Simulation summary

Cd$_5$ZnMg$_4$Se$_8$Te$_2$ in Cm by PBEsol => theoretical energy band gap 0.62 eV
PtFeSc$_2$ in Fm$\bar{3}$m, Al atom occupying a Fe lattice site (AlFe), site fraction 1/8 by HSE06 (remark: doubtful: it includes the strain energy of another functional's geometry) => substitution energy E$_{sub}$ -3.07 eV
hexagonal Nb$_5$Si$_3$, Fe atom occupying a Si lattice site (FeSi), site fraction 1/12 by HSE06 => substitution energy E$_{sub}$ 3.41 eV
CuBaO$_4$ in P$\bar{1}$ by PBEsol (remark: doubtful) => electron effective mass m* 2.21 m₀
Mo$_2$W$_2$STe$_7$ in P3m1, neutral vacant Te site (VTe) (site 5 of 7), relative to the pure elements, supercell of 36 atoms by PET-OMat-S (machine-learned potential) (remark: doubtful: it includes the strain energy of another functional's geometry) => defect formation enthalpy ΔH$_f$ 2.01 eV
RhMg$_2$Ca in Cmcm, neutral vacant Ca site (VCa), relative to the pure elements, supercell of 32 atoms by r2SCAN (remark: doubtful) => defect formation enthalpy ΔH$_f$ 2.58 eV
Al$_5$Ag$_4$ in P$\bar{1}$, (100) face, 8.1 Å thin film by HSEsol (remark: doubtful) => average DOS within approximately ±0.2 eV of the Fermi level 0.333 states/eV per atom
Na$_3$N in Pm$\bar{3}$m, neutral vacant N site (VN), 32-atom supercell, N-rich conditions by MS0 => defect formation enthalpy ΔH$_f$ -0.36 eV
Mn$_2$PbCl$_6$ in P$\bar{3}$1m, (11$\bar{2}$0) face, 12.9 Å thin film by r2SCAN+rVV10 (remark: doubtful: the result may have an error that comes from the set-up or the analysis) => maximum site-projected spin moment 4.547 Bohr magnetons
Ta$_2$TiTe$_4$ in C2/m by optPBE-vdW (remark: doubtful: it includes the strain energy of another functional's geometry) => formation energy from the elements -0.36 eV per atom
Li2ReI6 in P-31m by PBEsol (remark: not the ground state; doubtful) => electron effective mass m* 0.81 m₀
Al$_4$Ru$_5$Nb in P4/mmm, (110) face, 4.3 Å thin film by r2SCAN => workfunction 4.70 eV
Pd$_3$Te$_3$Se in Cm by r2SCAN+SOC => average DOS within approximately ±0.4 eV of the Fermi level 0.499 states/eV per atom
Al$_3$Ru$_6$TaTi$_2$ in P$\bar{3}$m1, neutral vacant Al site (VAl) (site 2 of 2), 36-atom supercell by r2SCAN => mean outward relaxation of the nearest neighbours around the defect -0.027 Å, maximum atomic displacement in the host lattice 0.088 Å
Sn$_3$MoS$_4$Te$_4$ in Cm, neutral Mo-on-Te antisite defect (MoTe) (3-fold site), 24-atom supercell by HSE06 => average DOS within approximately ±0.4 eV of the Fermi level 0.271 states/eV per atom
Pd12Al3Cd in Im-3m by LAK (remark: doubtful: it includes the strain energy of another functional's geometry) => E$_{mix}$ (ref. Pd$_3$Cd and Pd$_3$Al, both Pm$\bar{3}$m) 5.352 meV atom⁻¹